Calculated properties

With r²SCAN, we obtain for cubic rocksalt (B1) AlN with lithium and silicon substituting 12.5% and 25% of the cations, respectively (no applied stress, one SQS realization with cell contents Al30Si12Li6N48) (remark: not checked against measurements) a cell length a of 4.009 Å.

With r²SCAN+rVV10, we obtain for a bilayer of HfSSe (Se-Hf-S from the bottom) on GaSe with its upper layer shifted 7/12 of the cell's long diagonal from AbbA AbC stacking (sites lettered from the bottom, anions in capitals, strained to a common lattice, AbbA BcA is at 1/3) (remark: not checked against measurements) a stacking energy ΔE referenced to AbbA BcA of 16.14 meV per unit cell, a vertical distance between the nearest atomic planes of adjacent layers of 3.326 Å and an electrostatic potential jump from the vacuum below to the vacuum above of 65.2 mV.

With r²SCAN + one-dimensional multiphonon theory with HSE06 coupling, we obtain for N at an interstitial site in m-zirconia (spin-polarized, total moment 0 μB at charge state -1 and 1 μB at charge state -2) (remark: a lower electronic state was found; one charge is never the lowest (negative U); one vibration describes it poorly; the host also self-traps holes; other routes probably dominate; such values missed their lab check badly, and real capture can be far faster) a σp(T = 300 K) for direct multiphonon capture of a hole at a defect of charge -2 of 1.9e-18 cm².

With LDA on r²SCAN+rVV10 geometries, we obtain for a freestanding (101)-oriented tetragonal Hf0.5Zr0.5O2 (P42/nmc) thin film with a thickness of 6 cation layers (indexed with a 3.6 × 3.6 × 5.2 Å unit cell, Hf and Zr alternating plane by plane, unpassivated faces, 2 Ga at Hf sites plus 1 vacant O site per 45 Å² cell, dopants in the outermost cation layer) (remark: not checked against measurements; the doped film is only metastable) a ΔE_sol per Ga, β-Ga2O3 → m-HfO2 of 0.324 eV per Ga and a Δ(E_vac,near − E_vac,far) on doping (faces near to and far from the dopants) of 0.01 eV.

With r²SCAN+rVV10, we obtain for the band of the symmetric C-H stretch of CH3 bonded to Si (3 modes per cell) at the reacting site after the step O-H* + SiMe3(NMe2) → O-SiMe3* + HNMe2 on saturated GaAs(110) with one Ga–OH bond per topmost Ga and one As–H bond per topmost As (supercell cross-section 1.4 nm²) (remark: the product may have lower forms) a d_avg of the bonds involved in the stretching mode of 1.096 Å and a longitudinal Cartesian force constant between the bonded atoms of 29.8 eV/Å².

With PBEsol ΔSCF on HSE06 geometries, we obtain for a Ga atom (bonded to 3 N at 1.94 Å; 2.0 Å from the defect's centre; 4.2 Å into the Al0.25Ga0.75N from the interface at the Ga face (0001) of GaN) at an N vacancy (charge +1; 3.5 Å into the Al0.25Ga0.75N from the interface at the Ga face (0001) of GaN) in a stack of fully strained Al0.25Ga0.75N on (0001) GaN (remark: atoms' shifts narrowly missed their lab check; one small model of the interface; the alloy is an ordered stand-in; includes this model's interface dipole) a Ga 2p core-level shift relative to the mean binding energy inside defect-free GaN of 0.57 eV, an initial-state contribution to the Ga 2p core-level shift relative to the mean line position inside defect-free GaN of 0.94 eV and a final-state contribution to the Ga 2p binding-energy shift relative to the mean line inside defect-free GaN of -0.37 eV.

With HSE06 + transition-state theory with r²SCAN prefactors, we obtain for hydrogen interstitial (H_i) in amorphous In-Ge oxide with In:Ge = 5:1 (mean of the values at the individual sites) (remark: a learned potential made the glass; not checked against measurements) a log10 proton-transfer rate constant (s⁻¹) at 100 °C, O–H···O → O···H–O, lowest-barrier hop, q = +1 of 5.6 and a log10 proton-transfer rate constant (s⁻¹) at 250 °C, O–H···O → O···H–O, lowest-barrier hop, q = +1 of 7.6.

Calculations on the dissociation of adsorbed Ir(CH2CHCH2)3 into adsorbed Ir(CH2CHCH2)2(CH2CHCH) and H on NH-precovered Ir(111) (3.7 NH per nm²) (cell cross-section 1.61 nm^2) with rev-vdW-DF2 (remark: this method missed its lab check on clean surfaces' barriers; counts from the reactant's rearranged layer; the top may be too high, as its layer is in a higher form than the reactant's; the search may have missed a lower arrangement of the layer; the barrier may be far too high, as the top wasn't joined to the reactant; the barrier may be too low, as DFT didn't follow the whole path; any barrier to entering the layer is left out; no saddle, as the path falls straight to the products) yield an E_max(proposed path) − E(gas-phase reactant) of -0.07 eV.

Calculations on the 12 non-hydroxyl O atoms (those within 4 Å of the defect) at interstitial H (charge +1; as a hydroxyl; nearest metals Zn at 2.5 Å, In at 2.6 Å, In at 2.7 Å, Zn at 2.9 Å and In at 3.1 Å) in non-crystalline In–Ga–Zn oxide with [In]:[Ga]:[Zn] = 2:1:2 with r²SCAN (remark: not checked against measurements; a learned potential made the glass; without the cell's charged background, about 0.2 eV higher per unit of positive charge) yield an initial-state ⟨EB(defect) − EB(no defect)⟩ for the O 1s level of the same atoms of 0.03 eV.

With r²SCAN, we obtain for a-La2O3/a-SiO2 interface with a nearby oxygen vacancy (a-La2O3 side, 4.1 Å from interface 1, site with 4 La nearest neighbors) (remark: one site in one model; a nearby site is lower; a lower state of another sort isn't counted; a lower structure may be missing; the same calculation in HSE06 missed its lab check) a trap energy ET − EV for the +2/+1 transition, with respect to the a-La2O3 valence band of 2.40 eV.

With optB86b-vdW on r²SCAN geometries, we obtain for dissolved Li in divanadium nitride (V2N) (#162) (rich limits from the elemental reference phases or the onset of spontaneous vacancy formation, neglecting secondary compound phases) (remark: the same calculation in r2SCAN missed its lab check; this route is in doubt) an equilibrium activation energy Q for diffusion via V vacancies in the V-rich limit, measured from its lowest-energy site of 5.35 eV and an activation energy for V-vacancy-mediated diffusion at equilibrium under N-rich conditions, referenced to the most stable site of 3.70 eV.

Calculations on an In atom (bonded to 6 O; 2.63 Å from the defect) at interstitial H (charge +1; as a hydroxyl; nearest metals Ga at 2.3 Å, In at 2.4 Å, In at 2.6 Å, Ga at 2.7 Å and In at 2.9 Å) in amorphous In-Ga-O with In:Ga = 1:2 with r²SCAN (remark: such values missed their lab check, which had only other elements; a learned potential made the glass) yield a ¹¹⁵In quadrupole coupling C_Q (eQV_zz/h) of -142 MHz and an electric field gradient asymmetry parameter of 0.81.

Calculations on a Ga atom (with a share of the trapped electrons; neighbours O at 1.91, 1.93 and 1.96 Å; nearest metal Zn at 2.55 Å; 1.65 Å from the defect) at an O vacancy with one H 2.5 Å away (charge -1; as H on metal; the missing O was bonded to 1 Ga and 2 Zn; the metals nearest to the vacant site are Zn at 1.3 Å, Ga at 1.7 Å, Ga at 2.8 Å, Zn at 2.9 Å and Zn at 3.4 Å) in non-crystalline In–Ga–Zn oxide with [In]:[Ga]:[Zn] = 1:3:6 with HSE06 ΔSCF on r²SCAN geometries (remark: not checked against measurements; a learned potential made the glass; metals trap two of the electrons, and in HSE06 such forms are almost never as stable as charge +1; without the cell's charged background, about 0.2 eV higher per unit of positive charge) yield a Ga 2p core-level binding energy shift relative to the Ga average in the defect-free film of -0.52 eV.

Calculations on solid C18H45B3N6 (SMILES CC(C)N(B1NB(N(C(C)C)C(C)C)NB(N(C(C)C)C(C)C)N1)C(C)C) (molecular crystal, space group Cₛ⁴ (Cc), Z = 2 per primitive cell) with r²SCAN-D4//rev-vdW-DF2 (remark: the same calculation in rev-vdW-DF2 missed its lab check on differences between like compounds; melting and decomposition are ignored) yield a vapour pressure at 25 °C expressed as log₁₀(p/Pa) of -2.4, a vapour pressure at 125 °C expressed as log₁₀(p/Pa) of 2.7, a vapour pressure at 175 °C expressed as log₁₀(p/Pa) of 4.4, a vapour pressure at 225 °C expressed as log₁₀(p/Pa) of 5.8 and a solid–vapour equilibrium temperature at 1 Torr of 383 K.

With r²SCAN ΔSCF on r²SCAN+rVV10 geometries, we obtain for a C atom (bonded to 3 H and O) of intact adsorbed MeOH on hydroxylated β-Ga2O3(010), with 5.8 terminal OH and 5.8 bridging OH per nm² (coverage 0.73 per nm²) (remark: not checked against measurements) a binding-energy shift of the C 1s XPS peak relative to C attached to 3 H and one O in gaseous methyl alcohol of -0.57 eV, an initial-state part of the C 1s shift (relative to C bonded to 3 H and O in gaseous MeOH) of 0.81 eV and a final-state (screening) part of the C 1s shift (relative to C bonded to 3 H and O in gaseous MeOH) of -1.38 eV.

Calculations on the aqueous conversion of [Hf(C4H5NO4)(OH)2(H2O)3] (dodecahedral, singlet, ligand bound by 1 amine N and 2 carboxyl O) to [Hf(C4H5NO4)(OH)2(H2O)] (octahedral, singlet, ligand bound by 1 amine N and 2 carboxyl O) (balanced by liquid water; ligand, in any protonation state: iminodiacetate) with ωB97M-V/SMD//B3LYP-D4 with no outer waters (remark: not checked against measurements) yield a change in standard Gibbs free energy at 25 °C of -11.2 kJ mol⁻¹.

Calculations on a C atom (bonded to H, 2 C and Hf; one of 5 alike) of intact adsorbed HfCp(NMe2)3 on bare, unpassivated (110) InP (θ = 0.68 nm⁻²) with r²SCAN+rVV10 yield a carbon–hydrogen bond length of 1.08 Å, a shortest C–C bond length of 1.41 Å, a maximum C–C bond length of 1.42 Å, a carbon–hafnium bond length of 2.51 Å and a vertical offset Δz from the highest non-H atom of the pre-adsorption surface of 4.6 Å.

With HSE06 on r²SCAN geometries, we obtain for an O atom (bonded to 2 In and 2 Zn; 3.57 Å from the defect) at an O vacancy holding one H (charge -1; as H on metal; the missing O was bonded to 3 In; nearest metals In at 1.8 Å, In at 2.1 Å, In at 2.7 Å, In at 3.5 Å and In at 3.6 Å) in amorphous In-Zn oxide (In:Zn = 2:1) (remark: such values missed their lab check; a learned potential made the glass; it may ionize in a larger cell; metals trap two of the electrons, and in HSE06 such forms are almost never as stable as charge +1; the sign means little, as η is near 1) a ¹⁷O quadrupole coupling constant (C_Q) of -3.63 MHz.

Calculations on an O atom (bonded to 3 Zr at 2.02 to 2.15 Å; 2.8 Å from the defect's centre; 4.3 Å into the amorphous ZrO2 from the interface) at an O vacancy (charge +2; 5.6 Å into the amorphous ZrO2 from the interface) in a stack of ZrO2 on Al2O3 (both amorphous) with HSE06 (remark: one small model of the interface; includes a wider rearrangement of the stack) yield a ground-state intrinsic atomic orbital charge q_IAO of O of -0.77 e.

Calculations on the solution-phase reaction HBr + AlCl2(AsH2)(H2O) → AsH3 + AlBrCl2(H2O) (solvent: water) (undissociated solutes at 1 mol L⁻¹ in pure water, no explicit solvent molecules) with DLPNO-CCSD(T)/CBS//B3LYP-D4 plus ωB97M-V/SMD solvation (remark: checked against only a few measurements) yield a G(products) − G(reactants) at 25 °C of -106.6 kJ mol⁻¹.

Calculations on the reaction AlF* + H* → Al* + HF* on Pt(111) with RPBE//rev-vdW-DF2 (remark: this method puts whole depositions too far uphill) yield a reaction energy for separately adsorbed reactants and products of 2.28 eV.

Calculations on aqueous-phase rupture of the Ge–Si linkage in Ge(SiH3)3-SiH3, a cluster mimicking SiGe, by OH⁻ in the presence of N(CH3)4⁺ (with 3 extra waters treated explicitly, 1 mol L⁻¹ preassembled etchant, direct pathway involving no adduct) with LC-ωPBE-D3(BJ)/SMD//B3LYP-D4 (remark: this method missed its lab check) yield a Gibbs free energy of association of the separated reactants into the reactant complex at 25 °C of 25.7 kJ mol⁻¹, a Gibbs energy with respect to the infinitely separated reactants of the intermediate with the bond cleaved and a new group attached to the centre at 25 °C of 129.5 kJ mol⁻¹, a ΔG of TS2 vs. separated reactants (H transfer, 25 °C) of 137.3 kJ mol⁻¹ and a ΔGPC relative to isolated reactants (T = 25 °C) of 38.8 kJ mol⁻¹.

With HSE06, we obtain for a substitutional Au impurity at the Hf site in hafnon (hafnium silicate) a ZPL position for electron capture by a center of charge -1 of 4.45 eV, a reorganisation energy λ for electron capture by a centre of charge -1 of 1.25 eV, an average phonon energy for electron capture in charge state -1 of 89 meV, a lower limit of the Huang-Rhys parameter for electron capture at q = -1 of 14.0, a classical barrier for electron capture by multiphonon emission at a center of charge -1 of 2.06 eV and a luminescence peak if a centre of charge -1 captures an electron radiatively of 3.20 eV.

Calculations on a lone Ti adatom at a square-microfaceted A step on Zr(0001) with transition-state theory on r²SCAN+rVV10 with PBEsol's prefactor (remark: this method missed its lab check on barriers; functionals disagree on its spin; the slab's magnetism may be an artefact) yield a hopping rate per path for step descent at 25 °C of 0.058 s⁻¹, a hopping rate per path for step descent at 100 °C of 26 s⁻¹, a hopping rate per path for step descent at 250 °C of 27000 s⁻¹ and a hopping rate per path for step descent at 400 °C of 1.3e+06 s⁻¹.